Q: What does r2SCAN give for a Ga atom (bonded to 4 O; 3.77 Å from the defect) at an O vacancy holding one H (charge +1; as H on metal; the missing O was bonded to 1 In and 2 Ga; nearest metals Ga at 1.9 Å, Ga at 1.9 Å, In at 2.7 Å, Zn at 3.4 Å and In at 3.5 Å) in amorphous In-Ga-Zn oxide (In:Ga:Zn = 1:3:2) (remark: such values missed their lab check; a learned potential made the glass)?
A: The nuclear quadrupole coupling constant C_Q of ⁷¹Ga is 14.3 MHz and the asymmetry parameter of the nuclear quadrupole interaction is 0.25.